DFT results

## ordered GaTe0.5Se0.25S0.25 in No. 6
HSE06+D3 results
ρ_calc: 4.896 g/cm3
average distance from each atom to its closest neighbor: 2.462 Å
cell length a: 6.693 Å
b-axis length: 3.900 Å
mean bond length at the S site for 3-fold coordination: 2.382 Å
mean bond length at the Se site for 3-fold coordination: 2.470 Å

## IrCoCr2C in No. 12
PBEsol results
ρ_calc: 11.69 g/cm3
average distance from each atom to its closest neighbor: 2.164 Å
cell length a: 17.08 Å
b-axis length: 2.677 Å
c-axis lattice parameter: 4.576 Å
conventional unit cell angle β: 94.58 °